DFT results

am-InGaZnO4, Ga atom (neighbours O at 1.84, 1.90, 1.96, 2.00 and 2.07 Å; nearest metal Zn at 2.94 Å; 2.48 Å from the defect) at interstitial H (charge +1; as a hydroxyl; nearest metals Ga at 2.5 Å, Zn at 2.6 Å, Zn at 2.7 Å, In at 2.7 Å and Zn at 3.1 Å)
functional: LAK ΔSCF on r2SCAN geometries
remark: not checked against measurements; a learned potential made the glass; without the cell's charged background, about 0.2 eV higher per unit of positive charge
Ga 2p core-level shift (CLS) from the mean Ga binding energy in the pristine film: 0.18 eV

amorphous In-Ga-Zn oxide (In:Ga:Zn = 1:3:2), Ga atom (with a share of the trapped electrons; neighbours O at 1.85, 1.89 and 1.95 Å; nearest metal Ga at 2.54 Å; 2.38 Å from the defect) at interstitial H (charge -1; as a hydroxyl; nearest metals Ga at 2.4 Å, In at 2.7 Å, In at 2.8 Å, Ga at 3.1 Å and Zn at 3.4 Å)
functional: r2SCAN ΔSCF
remark: not checked against measurements; a learned potential made the glass; metals trap two of the electrons, and in HSE06 such forms are almost never as stable as charge +1; without the cell's charged background, about 0.2 eV higher per unit of positive charge
Ga 2p core-level shift (CLS) from the mean Ga binding energy in the pristine film: -0.51 eV

am-Ga2O3, Ga atom (with a share of the trapped electrons; neighbours O at 1.89, 1.98, 2.03 and 2.04 Å; nearest metal Ga at 2.45 Å; 1.5 Å from the defect) at an O vacancy (charge 0; the missing O was bonded to 3 Ga; nearest metals Ga at 1.4 Å, Ga at 1.5 Å, Ga at 2.3 Å, Ga at 3.2 Å and Ga at 3.6 Å)
functional: LAK ΔSCF on r2SCAN geometries
remark: not checked against measurements; a learned potential made the glass
Ga 2p core-level shift (CLS) from the mean Ga binding energy in the pristine film: -0.96 eV

amorphous Ga-Zn oxide (Ga:Zn = 2:1), Ga atom (with a share of the trapped electrons; neighbours O at 1.88, 1.92 and 1.93 Å; nearest metal Zn at 2.35 Å; 3.33 Å from the defect) at interstitial H (charge -1; as a hydroxyl; nearest metals Ga at 2.4 Å, Zn at 2.4 Å, Ga at 2.7 Å, Ga at 2.9 Å and Ga at 2.9 Å)
functional: HSE06 ΔSCF on r2SCAN geometries
remark: not checked against measurements; a learned potential made the glass; metals trap two of the electrons, and in HSE06 such forms are almost never as stable as charge +1; includes a lasting rearrangement of the glass; without the cell's charged background, about 0.2 eV higher per unit of positive charge
Ga 2p core-level shift (CLS) from the mean Ga binding energy in the pristine film: -0.84 eV